A (010) slab of Al2Ca3Si2 (No. 71) (thickness t = 8.9 Å) was studied in DFT-HSE06 (remark: doubtful: it includes the strain energy of another functional's geometry), where its surface energy per unit area equals 0.9 J/m2.

Within optB88-vdW, a (010) slab of Pd5Rh (No. 65) (thickness t = 5.8 Å) (remark: doubtful: it includes the strain energy of another functional's geometry) is found to have a surface energy per unit area of 1.8 J/m2.

Within DFT-PBEsol, a (110) slab of O2V (No. 87) (thickness t = 14.1 Å) is found to have a surface energy per unit area of 0.4 J/m2.

A (100) slab of CoPt8 (No. 139) (thickness t = 8.2 Å) was studied in DFT-PBEsol, where its surface energy per unit area equals 2.4 J/m2.

A (100) slab of Au2Ga2Y (No. 129) (thickness t = 8.5 Å) was studied in HISS (remark: doubtful: it includes the strain energy of another functional's geometry), where its surface energy per unit area equals 1.1 J/m2.

Within DFT-r2SCAN, the (11-20) surface of NaLiO2 (P63/mmc) (6.6 Å film) is found to have a surface energy per unit area of 0.8 J/m2.

A (10-10) slab of AuGaPd2Sc4 (No. 166) (thickness t = 6.7 Å) was studied in DFT-r2SCAN, where its surface energy per unit area equals 1.4 J/m2.

Within MACE-MPA-0 (machine-learned potential), a (101) slab of AgBiOSe (No. 129) (thickness t = 11.0 Å) is found to have a surface energy per unit area of 0.5 J/m2.

A (100) slab of AlIn2Zr (No. 139) (thickness t = 10.3 Å) was studied in DFT (LDA) (remark: doubtful: it includes the strain energy of another functional's geometry), where its surface energy per unit area equals 1.6 J/m2.

A (001) slab of In6YZr5 (No. 71) (thickness t = 6.7 Å) was studied in optPBE-vdW (remark: doubtful: it includes the strain energy of another functional's geometry), where its surface energy per unit area equals 1.4 J/m2.

The (010) surface of Cs3NaTe4 (Immm) (12.9 Å film) was studied in DFT-r2SCAN, where its surface energy per unit area equals 0.3 J/m2.

A (010) slab of Cu5Pd6V (No. 65) (thickness t = 5.8 Å) was studied in optPBE-vdW (remark: doubtful: it includes the strain energy of another functional's geometry), where its surface energy per unit area equals 1.5 J/m2.

The (010) surface of Ag2ZnIn2S5 (Cm) (4.0 Å film) was studied in PBEsol+D3 (remark: doubtful: it includes the strain energy of another functional's geometry), where its surface energy per unit area equals 0.6 J/m2.

Within DFT-HSE06, a (110) slab of Ir5Ru (No. 123) (thickness t = 5.7 Å) (remark: doubtful: it includes the strain energy of another functional's geometry) is found to have a surface energy per unit area of 3.5 J/m2.

Within OFR2, a (111) slab of BIr6Sc2 (No. 225) (thickness t = 13.8 Å) (remark: doubtful: it includes the strain energy of another functional's geometry) is found to have a surface energy per unit area of 2.6 J/m2.

A (10-10) slab of CuS2 (No. 166) (thickness t = 8.4 Å) was studied in DFT-PBEsol (remark: doubtful: the cells may differ in a second way, such as a distortion that only some of them made, so their differences needn't come from the stated change), where its surface energy per unit area equals 0.4 J/m2.

Within DFT-PBEsol, the (11-20) surface of CdAl4As4Se (R3m) (6.1 Å film) is found to have a surface energy per unit area of 0.7 J/m2.

Within rMS-RPBEl, a (101) slab of BiLu2O2 (No. 139) (thickness t = 10.9 Å) (remark: doubtful: it includes the strain energy of another functional's geometry) is found to have a surface energy per unit area of 0.8 J/m2.

Within DFT (LDA), the (11-20) surface of SrMgAu2Ge2 (P-3m1) (8.9 Å film) (remark: doubtful: it includes the strain energy of another functional's geometry) is found to have a surface energy per unit area of 1.0 J/m2.

A (101) slab of Ir2RuW3 (No. 123) (thickness t = 10.7 Å) was studied in DFT-r2SCAN, where its surface energy per unit area equals 3.4 J/m2.

The (10-11) surface of Na2ThP2 (P-3m1) (10.1 Å film) was studied in r2SCAN+D4+SOC (remark: doubtful: it includes the strain energy of another functional's geometry), where its surface energy per unit area equals 0.6 J/m2.

A (110) slab of GaPdRhZn (No. 216) (thickness t = 17.0 Å) was studied in DFT-r2SCAN, where its surface energy per unit area equals 1.4 J/m2.

Within DFT-r2SCAN, the (110) surface of VNiGe (Pnma) (7.7 Å film) is found to have a surface energy per unit area of 2.2 J/m2.

A (11-20) slab of AuSiY (No. 187) (thickness t = 4.3 Å) was studied in r2SCAN+SOC, where its surface energy per unit area equals 1.5 J/m2.